Calculated properties

At the hybrid DFT (HSE06) level, a Ga atom (bonded to 1 H at 1.64 Å and 3 N at 1.94 to 1.97 Å; bonded to the added H; 0.9 Å into the GaN from the interface at the Ga face (0001) of GaN) at an O vacancy with added 2 H (charge 0; 0.7 Å into the amorphous Al2O3 from the interface at the Ga face (0001) of GaN) in a stack of Al2O3 on GaN(0001) (remark: one small model of the interface; the glass has partly ordered) shows an IAO partial charge on Ga in the ground state of 0.76 e.